[r²SCAN+rVV10] isolated Mg atom on defective free-standing ML 1T-PtSe2 (one V_Se, upper Se sublayer), where it lands from below (remark: this method missed its lab check): height relative to the layer mid-plane (negative below) = -2.19 Å
[one-shot HSE06 on r²SCAN+rVV10 orbitals and geometries] a free-standing (110) film of 5 cation layers cut from tetragonal (P42/nmc) ZrO2, indexed on a 3.6 × 3.6 × 5.2 Å cell, bare, held to its symmetry (remark: not checked against measurements): E(parent bulk) − E(monoclinic P21/c bulk) = 96.6 meV per cation
[RPBE//r²SCAN+rVV10] OH-terminated SiO2(101) (α-cristobalite, single silanols, 4.9 OH nm⁻²), etch step (*CH2)(*O)2SiF + HCl(g) → (*CH2)(*O)SiClF + *OH (HCl breaking the Si-O back bond; CH2 in place of one of the site's O neighbours), 1.63 nm² cell (remark: r2SCAN+rVV10 missed its lab check on barriers): forward barrier from the adsorbed state = 1.60 eV, energy of the transition state with respect to the infinitely separated reactants = 1.51 eV, backward barrier = 0.34 eV
[ωB97M-V//ωB97X-D3(BJ)] electron-induced dipolar dissociation of gaseous SbFBr2 into F⁻ and SbBr2⁺ (remark: not checked against measurements): thermochemical threshold at 0 K = 9.32 eV
[r²SCAN+rVV10] amorphous InGaZnO4 with 6.9 OH per nm², MoO2Cl2 adsorbed on a full inhibitor layer of butanethiol (bound by BuSH + OH* → C4H9S* + H2O; 5.2 per nm²), 1.16 nm² cell (remark: one patch of a glass that a learned potential made; the slab has a lower form): nearest-neighbour distance from the molecule's O to inhibitor H = 2.53 Å, precursor Mo height above the top non-hydrogen atom of the undisturbed layer = 0.6 Å, q_Bader of the adsorbed molecule = -0.01 e
[r²SCAN+rVV10//rev-vdW-DF2] reaction Ti(CH3CH(CH3)O)3(NH2)* → Ti(CH3CH(CH3)O)3(NH)* + H* on N/Ti-terminated TiN(100) (remark: the same calculation in rev-vdW-DF2 missed its lab check): energy barrier for the surface reaction from the adsorbed initial state = 1.44 eV
[ωB97M-V//ωB97X-D3(BJ)] the gas-phase dissociation SiMe2(NHtBu)⁺ → SiMe2⁺ + NHtBu (remark: not checked against measurements): ΔE of dissociation at 0 K = 5.52 eV
[scalar-relativistic ωB97M-V] pair of neutral Hf and Os atoms in vacuum, lowest electronic state found, relative to the separate atoms (remark: not checked against measurements; lacks spin-orbit coupling, which matters here): interaction energy ΔE_int at 1.1 Å = 157.0 eV, interaction energy ΔE_int at 1.2 Å = 93.04 eV, interaction energy ΔE_int at 1.3 Å = 54.09 eV, interaction energy ΔE_int at 1.4 Å = 30.18 eV, interaction energy ΔE_int at 1.5 Å = 15.58 eV, interaction energy ΔE_int at 1.6 Å = 6.817 eV